tetragonal Ba<sub>2</sub>Mg<sub>3</sub>AuSn<sub>4</sub> in P-4m2, tetragonal / DFT-r2SCAN / Im ε<sub>inter</sub> at ħω = 0.5 eV: 53 / Im ε<sub>inter</sub> at ħω = 0.75 eV: 23 / Im ε<sub>inter</sub> at ħω = 1 eV: 11 / Im ε<sub>inter</sub> at ħω = 1.25 eV: 8.9 / Im ε<sub>inter</sub> at ħω = 1.5 eV: 9.7 / Im ε<sub>inter</sub> at ħω = 2 eV: 15
TiIr6Ga5 in Immm / DFT-r2SCAN / Im ε<sub>inter</sub> at ħω = 0.5 eV: 39 / Im ε<sub>inter</sub> at ħω = 0.75 eV: 27 / Im ε<sub>inter</sub> at ħω = 1 eV: 25 / Im ε<sub>inter</sub> at ħω = 1.25 eV: 24 / Im ε<sub>inter</sub> at ħω = 1.5 eV: 19 / Im ε<sub>inter</sub> at ħω = 2 eV: 18
tetragonal Y<sub>2</sub>Pt<sub>3</sub>InAl<sub>4</sub> in P-4m2, tetragonal / DFT-r2SCAN / Im ε<sub>inter</sub> at ħω = 0.5 eV: 76 / Im ε<sub>inter</sub> at ħω = 0.75 eV: 41 / Im ε<sub>inter</sub> at ħω = 1 eV: 27 / Im ε<sub>inter</sub> at ħω = 1.25 eV: 19 / Im ε<sub>inter</sub> at ħω = 1.5 eV: 19 / Im ε<sub>inter</sub> at ħω = 2 eV: 11
B2 TiRh / DFT-r2SCAN / Im ε<sub>inter</sub> at ħω = 0.5 eV: 50 / Im ε<sub>inter</sub> at ħω = 0.75 eV: 15 / Im ε<sub>inter</sub> at ħω = 1 eV: 9.3 / Im ε<sub>inter</sub> at ħω = 1.25 eV: 9.0 / Im ε<sub>inter</sub> at ħω = 1.5 eV: 10 / Im ε<sub>inter</sub> at ħω = 2 eV: 10
rhombohedral LaMgIn<sub>4</sub>O<sub>8</sub> in R3m, rhombohedral / DFT-r2SCAN / Im ε<sub>inter</sub> at ħω = 0.5 eV: 0.00 / Im ε<sub>inter</sub> at ħω = 0.75 eV: 0.00 / Im ε<sub>inter</sub> at ħω = 1 eV: 0.28 / Im ε<sub>inter</sub> at ħω = 1.25 eV: 2.3 / Im ε<sub>inter</sub> at ħω = 1.5 eV: 3.2 / Im ε<sub>inter</sub> at ħω = 2 eV: 0.76
orthorhombic Mg<sub>6</sub>Zn<sub>2</sub>Ga in Immm, orthorhombic / DFT-r2SCAN / Im ε<sub>inter</sub> at ħω = 3 eV: 5.9 / Im ε<sub>inter</sub> at ħω = 5 eV: 1.3
tetragonal Pd<sub>9</sub>In<sub>2</sub>Bi in P4/mmm, tetragonal / DFT-r2SCAN / Im ε<sub>inter</sub> at ħω = 0.5 eV: 41 / Im ε<sub>inter</sub> at ħω = 0.75 eV: 36 / Im ε<sub>inter</sub> at ħω = 1 eV: 36 / Im ε<sub>inter</sub> at ħω = 1.25 eV: 48 / Im ε<sub>inter</sub> at ħω = 1.5 eV: 44 / Im ε<sub>inter</sub> at ħω = 2 eV: 29
tetragonal Ta<sub>2</sub>Te in P4/nmm, tetragonal / r2SCAN+rVV10 / Im ε<sub>inter</sub> at ħω = 0.5 eV: 49 / Im ε<sub>inter</sub> at ħω = 0.75 eV: 32 / Im ε<sub>inter</sub> at ħω = 1 eV: 33 / Im ε<sub>inter</sub> at ħω = 1.25 eV: 24 / Im ε<sub>inter</sub> at ħω = 1.5 eV: 22 / Im ε<sub>inter</sub> at ħω = 2 eV: 24
tetragonal Mg<sub>6</sub>RhAg in I4/mmm, tetragonal / DFT-r2SCAN / Im ε<sub>inter</sub> at ħω = 3 eV: 8.8 / Im ε<sub>inter</sub> at ħω = 5 eV: 2.2
L10 PdPt / DFT-r2SCAN / Im ε<sub>inter</sub> at ħω = 3 eV: 11 / Im ε<sub>inter</sub> at ħω = 5 eV: 4.2
CuZnSeS in R3m / DFT-r2SCAN / Im ε<sub>inter</sub> at ħω = 3 eV: 1.0 / Im ε<sub>inter</sub> at ħω = 5 eV: 3.5
hexagonal Ti<sub>3</sub>Mn<sub>3</sub>SiAs<sub>2</sub> in P-62m, hexagonal / DFT-r2SCAN / Im ε<sub>inter</sub> at ħω = 0.5 eV: 42 / Im ε<sub>inter</sub> at ħω = 0.75 eV: 34 / Im ε<sub>inter</sub> at ħω = 1 eV: 31 / Im ε<sub>inter</sub> at ħω = 1.25 eV: 27 / Im ε<sub>inter</sub> at ħω = 1.5 eV: 24 / Im ε<sub>inter</sub> at ħω = 2 eV: 25
tetragonal YAuZnGa<sub>2</sub> in I-4m2, tetragonal / DFT-r2SCAN / Im ε<sub>inter</sub> at ħω = 3 eV: 15 / Im ε<sub>inter</sub> at ħω = 5 eV: 8.1
triclinic Mg<sub>2</sub>SnBi in P1, triclinic / r2SCAN+rVV10 / Im ε<sub>inter</sub> at ħω = 3 eV: 22 / Im ε<sub>inter</sub> at ħω = 5 eV: 5.8
tetragonal Sr<sub>2</sub>Ag<sub>3</sub>GaAl<sub>4</sub> in P-4m2, tetragonal / DFT-r2SCAN / Im ε<sub>inter</sub> at ħω = 0.5 eV: 99 / Im ε<sub>inter</sub> at ħω = 0.75 eV: 43 / Im ε<sub>inter</sub> at ħω = 1 eV: 22 / Im ε<sub>inter</sub> at ħω = 1.25 eV: 17 / Im ε<sub>inter</sub> at ħω = 1.5 eV: 17 / Im ε<sub>inter</sub> at ħω = 2 eV: 20
tetragonal Sm<sub>2</sub>CdGe<sub>2</sub> in P4/mbm, tetragonal / DFT-r2SCAN / Im ε<sub>inter</sub> at ħω = 0.5 eV: 21 / Im ε<sub>inter</sub> at ħω = 0.75 eV: 20 / Im ε<sub>inter</sub> at ħω = 1 eV: 17 / Im ε<sub>inter</sub> at ħω = 1.25 eV: 19 / Im ε<sub>inter</sub> at ħω = 1.5 eV: 18 / Im ε<sub>inter</sub> at ħω = 2 eV: 21
tetragonal Sr<sub>2</sub>LaPd<sub>2</sub> in P4/mbm, tetragonal / DFT-r2SCAN / Im ε<sub>inter</sub> at ħω = 0.5 eV: 44 / Im ε<sub>inter</sub> at ħω = 0.75 eV: 34 / Im ε<sub>inter</sub> at ħω = 1 eV: 30 / Im ε<sub>inter</sub> at ħω = 1.25 eV: 25 / Im ε<sub>inter</sub> at ħω = 1.5 eV: 17 / Im ε<sub>inter</sub> at ħω = 2 eV: 15
YPdAg in Cmcm / DFT-r2SCAN / Im ε<sub>inter</sub> at ħω = 0.5 eV: 93 / Im ε<sub>inter</sub> at ħω = 0.75 eV: 59 / Im ε<sub>inter</sub> at ħω = 1 eV: 31 / Im ε<sub>inter</sub> at ħω = 1.25 eV: 20 / Im ε<sub>inter</sub> at ħω = 1.5 eV: 15 / Im ε<sub>inter</sub> at ħω = 2 eV: 9.0
Mn2Co2Ni2InGa in P-4m2 / DFT-r2SCAN / Im ε<sub>inter</sub> at ħω = 3 eV: 14 / Im ε<sub>inter</sub> at ħω = 5 eV: 6.8
Ca6Pd5Sn in Immm / DFT-r2SCAN / Im ε<sub>inter</sub> at ħω = 3 eV: 4.1 / Im ε<sub>inter</sub> at ħω = 5 eV: 4.8
TaNb6W in Amm2 / DFT-r2SCAN / Im ε<sub>inter</sub> at ħω = 3 eV: 20 / Im ε<sub>inter</sub> at ħω = 5 eV: 24
α-titanium silicon carbide / DFT-r2SCAN / Im ε<sub>inter</sub> at ħω = 0.5 eV: 22 / Im ε<sub>inter</sub> at ħω = 0.75 eV: 17 / Im ε<sub>inter</sub> at ħω = 1 eV: 21 / Im ε<sub>inter</sub> at ħω = 1.25 eV: 28 / Im ε<sub>inter</sub> at ħω = 1.5 eV: 26 / Im ε<sub>inter</sub> at ħω = 2 eV: 21
monoclinic Nb<sub>2</sub>Se<sub>3</sub> in C2/m, monoclinic / r2SCAN+rVV10 / Im ε<sub>inter</sub> at ħω = 3 eV: 8.1 / Im ε<sub>inter</sub> at ħω = 5 eV: 10
orthorhombic La<sub>2</sub>Ni<sub>4</sub>Zn<sub>5</sub> in Fmmm, orthorhombic / DFT-r2SCAN / Im ε<sub>inter</sub> at ħω = 0.5 eV: 97 / Im ε<sub>inter</sub> at ħω = 0.75 eV: 47 / Im ε<sub>inter</sub> at ħω = 1 eV: 39 / Im ε<sub>inter</sub> at ħω = 1.25 eV: 26 / Im ε<sub>inter</sub> at ħω = 1.5 eV: 22 / Im ε<sub>inter</sub> at ħω = 2 eV: 15
La2Pt4Al3Sn in P-4m2 / DFT-r2SCAN / Im ε<sub>inter</sub> at ħω = 0.5 eV: 68 / Im ε<sub>inter</sub> at ħω = 0.75 eV: 58 / Im ε<sub>inter</sub> at ħω = 1 eV: 37 / Im ε<sub>inter</sub> at ħω = 1.25 eV: 27 / Im ε<sub>inter</sub> at ħω = 1.5 eV: 18 / Im ε<sub>inter</sub> at ħω = 2 eV: 13
tetragonal NbNi<sub>6</sub>In in P4/mmm, tetragonal / DFT-r2SCAN / Im ε<sub>inter</sub> at ħω = 3 eV: 18 / Im ε<sub>inter</sub> at ħω = 5 eV: 7.5
tetragonal Ca<sub>2</sub>Rh<sub>3</sub>PtGe<sub>4</sub> in P-4m2, tetragonal / DFT-r2SCAN / Im ε<sub>inter</sub> at ħω = 3 eV: 7.3 / Im ε<sub>inter</sub> at ħω = 5 eV: 6.3
hexagonal Mg<sub>2</sub>IrSi in P6<sub>3</sub>/mmc, hexagonal / DFT-r2SCAN / Im ε<sub>inter</sub> at ħω = 3 eV: 8.9 / Im ε<sub>inter</sub> at ħω = 5 eV: 9.3
rhombohedral Sc<sub>8</sub>ZrN<sub>6</sub> in R-3, rhombohedral / DFT-r2SCAN / Im ε<sub>inter</sub> at ħω = 3 eV: 3.8 / Im ε<sub>inter</sub> at ħω = 5 eV: 7.0
PtAg15 in P-6m2 / DFT-r2SCAN / Im ε<sub>inter</sub> at ħω = 3 eV: 2.8 / Im ε<sub>inter</sub> at ħω = 5 eV: 3.9
monoclinic Ba<sub>2</sub>Pd<sub>2</sub>Sn in C2/c, monoclinic / DFT-r2SCAN / Im ε<sub>inter</sub> at ħω = 0.5 eV: 51 / Im ε<sub>inter</sub> at ħω = 0.75 eV: 31 / Im ε<sub>inter</sub> at ħω = 1 eV: 24 / Im ε<sub>inter</sub> at ħω = 1.25 eV: 22 / Im ε<sub>inter</sub> at ħω = 1.5 eV: 19 / Im ε<sub>inter</sub> at ħω = 2 eV: 14
tetragonal MgAg<sub>9</sub>Zn<sub>2</sub> in P4/mmm, tetragonal / DFT-r2SCAN / Im ε<sub>inter</sub> at ħω = 3 eV: 4.6 / Im ε<sub>inter</sub> at ħω = 5 eV: 3.4